Task: estimate the GGA-PBEsol result for Ag-site In (In_Ag) in AgAu [#166] (on 1 of 16 sublattice sites).
Answer: energy of substitution -0.26 eV

Q: What does GGA-PBEsol give for Ni-site Cu (Cu_Ni) in Fe2Ni [#164] (on 1 of 9 sublattice sites)?
A: The energy of substitution is 0.34 eV.

Task: estimate the PET-OMat-S (machine-learned potential) result for S-site P (P_S) in MoNbS2Se2 [#187] (on 1 of 8 sublattice sites) (remark: doubtful: it includes the strain energy of another functional's geometry).
Answer: energy of substitution 1.82 eV

Task: estimate the PET-OMat-S (machine-learned potential) result for Ce substituting for Si in beta-Si3N4 [P63/m] (1 in 12).
Answer: energy of substitution 2.69 eV

Q: What does GGA-PBE give for Be substituting for Ga (next to 3 As and 1 P) in Ga3PAs2 [P3m1] (1 in 12)?
A: The energy of substitution is 0.63 eV.

Q: What does r²SCAN give for Al-site Pb (Pb_Al) in AlC4Nb6Si [#187] (on 1 of 4 sublattice sites) (remark: doubtful: it includes the strain energy of another functional's geometry)?
A: The energy of substitution is 1.29 eV.

Task: estimate the SCAN result for Mn substituting for Co in Heusler FeCo2Ge [Fm-3m] (1 in 16) (remark: doubtful: it includes the strain energy of another functional's geometry).
Answer: energy of substitution 0.71 eV

Task: estimate the MACE-MPA-0 (machine-learned potential) result for Sb-site P (P_Sb) (7-fold site) in Ir3Ge7-type trimolybdenum heptaantimonide (on 1 of 28 sublattice sites).
Answer: energy of substitution -0.04 eV

Q: What does PBE+D3(BJ) give for S-site Sb (Sb_S) in PtSSe3Sn [#156] (on 1 of 4 sublattice sites)?
A: The energy of substitution is 1.25 eV.

Task: estimate the r²SCAN result for N-site O (O_N) (site 4 of 6) in ordered Sc0.5In0.5N [#156] (on 1 of 18 sublattice sites).
Answer: energy of substitution -2.18 eV

Q: What does r²SCAN give for Zn-site Cu (Cu_Zn) (site 2 of 2) in ordered Hg0.25Cd0.25Zn0.5S [#156] (on 1 of 8 sublattice sites)?
A: The energy of substitution is 1.87 eV.

Task: estimate the GGA-PBEsol result for S-site P (P_S) in cobalt sulfoantimonide (CoSbS) [#198] (on 1 of 8 sublattice sites).
Answer: energy of substitution 0.72 eV

Task: estimate the SevenNet-l3i5 (machine-learned potential) result for Ga-site Si (Si_Ga) in Al2GaLuO6 [#146] (on 1 of 4 sublattice sites).
Answer: energy of substitution 0.08 eV

Q: What does GGA-PBEsol give for Ag-site Cd (Cd_Ag) (site 2 of 4) in silver aluminium telluride (AgAlTe2) [#6] (on 1 of 8 sublattice sites)?
A: The energy of substitution is -0.39 eV.

Task: estimate the SevenNet-l3i5 (machine-learned potential) result for V substituting for Hf (site 4 of 5) in Hf5NbCN5 [P3m1] (1 in 15).
Answer: energy of substitution 2.05 eV

Task: estimate the MACE-MPA-0 (machine-learned potential) result for Al-site Mg (Mg_Al) (site 1 of 3) in ordered Ga0.25Al0.75N [#6] (on 1 of 12 sublattice sites).
Answer: energy of substitution 1.77 eV

Q: What does GGA-PBEsol give for Ca-site La (La_Ca) in BiCa2NbO6 [#38] (on 1 of 8 sublattice sites)?
A: The energy of substitution is -0.26 eV.

Q: What does PBE+D3(BJ) give for Te-site Bi (Bi_Te) in ordered W0.5Mo0.5S1.5Te0.5 [#156] (on 1 of 4 sublattice sites)?
A: The energy of substitution is 1.19 eV.

Task: estimate the GGA-PBEsol result for Li-site Mn (Mn_Li) in Heusler Ag2InLi (on 1 of 8 sublattice sites).
Answer: energy of substitution 1.40 eV

Task: estimate the SevenNet-0 (machine-learned potential) result for Ag-site Pt (Pt_Ag) in chalcopyrite AIS (on 1 of 8 sublattice sites).
Answer: energy of substitution 0.62 eV

Q: What does revPBE+D3(BJ) give for In substituting for Cd in Cu2CdSiSe4 [I-4] (1 in 4) (remark: doubtful: it includes the strain energy of another functional's geometry)?
A: The energy of substitution is 1.08 eV.

Q: What does GGA-PBEsol give for W-site vanadium (site 2 of 4) in ordered WGe0.75Si1.25 [#8] (on 1 of 12 sublattice sites)?
A: The energy of substitution is -0.63 eV.

Q: What does LDA give for Sn-site Al (Al_Sn) in CsI6RbSn [#216] (on 1 of 4 sublattice sites) (remark: doubtful: it includes the strain energy of another functional's geometry)?
A: The energy of substitution is -0.70 eV.

Q: What does r²SCAN give for Li-site Zn (Zn_Li) in LiPd2Sn [#225] (on 1 of 8 sublattice sites)?
A: The energy of substitution is 0.42 eV.

Q: What does GGA-PBEsol give for Ti substituting for Mn in MnPd2 [Pnma] (1 in 8)?
A: The energy of substitution is -1.53 eV.

Q: What does GGA-PBEsol give for Pb-site Bi (Bi_Pb) in Fe2O6PbSn [#146] (on 1 of 4 sublattice sites) (remark: doubtful)?
A: The energy of substitution is -0.09 eV.

Task: estimate the MACE-MPA-0 (machine-learned potential) result for La-site Y (Y_La) in Bi2La [#64] (on 1 of 8 sublattice sites).
Answer: energy of substitution 0.54 eV

Task: estimate the GGA-PBEsol result for Zn substituting for In in ScInGa2O6 [R3] (1 in 4).
Answer: energy of substitution 2.25 eV

Task: estimate the r²SCAN result for S-site Br (Br_S) in strontium disulfide (SrS2) [#140] (on 1 of 16 sublattice sites).
Answer: energy of substitution 0.41 eV

Q: What does r²SCAN give for As-site Se (Se_As) in ordered In0.5Al0.5P0.75As0.25 [#6] (on 1 of 4 sublattice sites) (remark: doubtful)?
A: The energy of substitution is 0.30 eV.

Task: estimate the SevenNet-l3i5 (machine-learned potential) result for W-site Ta (Ta_W) in Nb3W [#225] (on 1 of 8 sublattice sites).
Answer: energy of substitution 0.48 eV

Task: estimate the GGA-PBEsol result for O-site F (F_O) in cubic argentous oxide [#224] (on 1 of 8 sublattice sites) (remark: doubtful).
Answer: energy of substitution -0.14 eV